First-principles data

film of Pmmn Cu3Sn (001) on Immm Nb3B4 (001) / r2SCAN+rVV10 / work of separation 3.20 J/m² / shortest distance across 2.29 Å / contact potential 0.551 eV
MoSe2 on WSeTe / r2SCAN+rVV10 with HSE06 band edges (remark: this method failed a lab check: barrier for holes) / hole barrier from the lower sheet into the upper 0.872 eV